Simulation summary

## a Si dangling bond (backed by three C) near the interface of nitrided SiO2 on the polar faces of 4H-SiC, 0.7 Å into the 4H-SiC from interface 1, the Si face, (0001), of 4H-SiC against nitrided SiO2
HSE results
remark: one site in one model; shallow levels aren't counted
stable charge with the Fermi level at the VBM of 4H-SiC: 1 e
stable charge with the Fermi level at the CBM of 4H-SiC: -1 e